DFT results

the first intermediate in the aqueous oxidation of the Si-C bond of SiF3-CH2SiH3 (a cluster model of SiC or SiCO) by HO2⁻, 3 further explicit waters, etchant at 1 mol/L, multistep oxidation; at this point: adduct
functional: ωB97M-V/SMD//B3LYP-D4
Wiberg bond index of the Si–C bond to the leaving group: 0.74
partial charge on the central Si from IAO population analysis: 1.91 e
IAO partial charge of the leaving carbon atom: -1.12 e
WBI of the newly formed Si–O bond: 0.52

the first transition state in the aqueous cleavage of the Si-C bond of Si(OH)3-CH2F (a cluster model of a low-k film, as made or after a plasma) by F⁻, 3 further explicit waters, etchant at 1 mol/L, associative path; at this point: Si-F forms
functional: ωB97M-V/SMD//B3LYP-D4
Wiberg bond index of the Si–C bond to the leaving group: 0.73
partial charge on the central Si from IAO population analysis: 1.81 e
IAO partial charge of the leaving carbon atom: -0.38 e
Wiberg bond order (WBO) of the forming silicon–fluorine bond: 0.18

transition state 1 of HF cleaving the Si-C bond between Si(CH3)(OH)2 and CH3 in an organosilicate low-k dielectric cluster model, in water, 3 further explicit waters, etchant at 1 mol/L, dissociative path; at this point: Si-C breaks and 3 H transfers
functional: ωB97M-V/SMD//B3LYP-D4
Wiberg bond index of the Si–C bond to the leaving group: 0.41
partial charge on the central Si from IAO population analysis: 1.79 e
IAO partial charge of the leaving carbon atom: -0.90 e

first transition state in the aqueous cleavage of the Si-C bond of SiF3-C6H5 (a cluster model of a low-k film, as made or after a plasma) by HF, 3 further explicit waters, etchant at 1 mol/L, associative path; at this point: Si-F forms and H transfer
functional: ωB97M-V/SMD//B3LYP-D4
Wiberg bond index of the Si–C bond to the leaving group: 0.78
partial charge on the central Si from IAO population analysis: 1.98 e
IAO partial charge of the leaving carbon atom: -0.46 e
Wiberg bond order (WBO) of the forming silicon–fluorine bond: 0.16

first transition state in aqueous cleavage of the Si-C bond of Si(OSiH3)2(OH)-CH3 (cluster model of a low-k organosilicate) by NH2O⁻, 3 further explicit waters, etchant at 1 mol/L, associative path; at this point: 2 Si-O bonds form and H transfer
functional: ωB97M-V/SMD//B3LYP-D4
Wiberg bond index of the Si–C bond to the leaving group: 0.76
partial charge on the central Si from IAO population analysis: 1.71 e
IAO partial charge of the leaving carbon atom: -0.88 e

intermediate in the aqueous cleavage of the Si-C bond of SiF3-CH2F (a cluster model of a low-k film, as made or after a plasma) by HF, 3 further explicit waters, etchant at 1 mol/L, associative path; at this point: adduct
functional: ωB97M-V/SMD//B3LYP-D4
Wiberg bond index of the Si–C bond to the leaving group: 0.69
partial charge on the central Si from IAO population analysis: 1.88 e
IAO partial charge of the leaving carbon atom: -0.37 e
WBI of the newly formed Si–O bond: 0.33